{"formula": "TiN(001)–amorphous ZrO₂–TiN(001) junction with O added at an areal density of 5.2 nm⁻²", "case": "O vacancy (1.9 Å into the amorphous ZrO2 from the electrode's outer plane; nearest its centre are Ti at 2.2 Å, O at 2.4 Å and Zr at 2.4 Å) in a stack", "xc": "PBEsol on r²SCAN geometries", "remark": "atoms' shifts narrowly missed their lab check; one small model of the interface; a lower structure may be missing", "initial-state contribution to the defect-induced Ti 2p binding-energy shift of an atom 2.2 Å from the defect's center [eV]": -0.51, "initial-state contribution to the defect-induced O 1s binding-energy shift of an atom 2.4 Å from the defect's center [eV]": 0.29, "defect-induced ΔEB(Zr 3d) (initial state, one atom 2.4 Å from the defect center, lower of 2 distinct values there) [eV]": -0.01, "initial-state Zr 3d BE shift due to the defect for the atom with the higher of 2 distinct values 2.4 Å from its center [eV]": 0.21, "defect-induced ΔEB(O 1s) (initial state, one atom 2.7 Å from the defect center, lower of 2 distinct values there) [eV]": 0.11, "initial-state O 1s BE shift due to the defect for the atom with the higher of 2 distinct values 2.7 Å from its center [eV]": 0.22}